First-principles data

crystal	space group	theory	result	lab value
NaLiSO4	I-4, No. 82	DFT (r2SCAN)	electronic part of the relative permittivity at the r²SCAN level 2.16	-
CuGaSi2P4	I-4, No. 82	r2SCAN+rVV10	ΔH_f -0.35 eV per atom	-
FeO(OH)	P2_12_12_1, No. 19	r2SCAN+U	calculated density 4.46 g/cm^3; E_hull (compound itself excluded from the hull) 16 meV per atom	FeO(OH) (phase not stated): density 4.37 g/cm³
KAsS2	Cc	hybrid DFT (HSE06)	theoretical bandgap 2.79 eV	-
TaRu3	Pm-3m, No. 221	DFT (r2SCAN)	mean atomic volume 14.5 A^3/atom	-
cotunnite-type BaF2	-	r2SCAN0	theoretical bandgap 10.34 eV	BaF2 (cubic fluorite, Fm-3m): band gap 11.0 eV
T′-phase Eu2CuO4	-	DFT (r2SCAN)	calculated density 7.95 g/cm^3; E_hull (compound itself excluded from the hull) -18 meV per atom; crystal binding energy relative to isolated atoms 5.28 eV per atom	-
Zn2Cr4SeS7	R3m	DFT (r2SCAN)	calculated density 4.18 g/cm^3; E_hull (compound itself excluded from the hull) 5 meV per atom; crystal binding energy relative to isolated atoms 3.91 eV per atom	-
Mn2CuGe	P4/mmm, No. 123	DFT (r2SCAN)	energy of the lowest non-ferromagnetic order relative to the ferromagnetic state -53 meV per magnetic atom	-
Na2PtSe2	Cmc21	r2SCAN with spin-orbit coupling	energy gap from the r2SCAN meta-GGA with spin-orbit interaction 1.12 eV	-
LiMn2VO6	R3	r2SCAN+rVV10	mean atomic volume 9.3 A^3/atom	-
Rb2KFeF5	P4/nmm, No. 129	r2SCAN+U	max. atomic moment 3.44 Bohr magnetons; saturation magnetisation μ_0M_s 0.00 T; energy of the lowest non-ferromagnetic order relative to the ferromagnetic state -29 meV per magnetic atom	-
KCo2In9	P6/mmm, No. 191	DFT (r2SCAN)	calculated density 7.04 g/cm^3; E_hull (compound itself excluded from the hull) -1 meV per atom; crystal binding energy relative to isolated atoms 2.77 eV per atom; N(E_F) 0.22 per eV per atom	-
Rb2AuRhCl6	Fm-3m	r2SCAN+rVV10	mean atomic volume 24.7 A^3/atom	-
Tl2HfI6	Fm-3m, No. 225	HSEsol	theoretical bandgap 2.62 eV	-
ZnBeS2	Pmc2_1, No. 26	DFT-PBE	net spin moment 0.00 μ_B/atom	-
Mg2SiS4	Pc, No. 7	DFT (r2SCAN)	ΔH_f -1.25 eV per atom	-
ScPaF8	P4/mcc	r2SCAN+rVV10	calculated density 5.97 g/cm^3; E_hull (compound itself excluded from the hull) -8 meV per atom; crystal binding energy relative to isolated atoms 5.93 eV per atom	-
Rb7Mn2F11	Cmmm, No. 65	r2SCAN+U	max. atomic moment 4.18 Bohr magnetons; saturation magnetisation μ_0M_s 0.00 T; energy of the lowest non-ferromagnetic order relative to the ferromagnetic state -21 meV per magnetic atom	-
YOs2P2	I4/mmm, No. 139	DFT (r2SCAN)	net spin moment 0.00 μ_B/atom	-
K3TaSe4	I-43m, No. 217	hybrid DFT (HSE06)	theoretical bandgap 2.84 eV	-
K2NbVF6	I4/m, No. 87	DFT-PBE	calculated density 3.59 g/cm^3; E_hull (compound itself excluded from the hull) 297 meV per atom; crystal binding energy relative to isolated atoms 4.54 eV per atom	-
Li5Al2Cr3O10	P-1, No. 2	DFT-PBE	calculated density 3.89 g/cm^3; E_hull (compound itself excluded from the hull) 14 meV per atom; crystal binding energy relative to isolated atoms 5.24 eV per atom	-
EuPt5H3	P6mm, No. 183	DFT (r2SCAN)	calculated density 14.89 g/cm^3; E_hull (compound itself excluded from the hull) 97 meV per atom; crystal binding energy relative to isolated atoms 4.52 eV per atom; N(E_F) 0.61 per eV per atom	-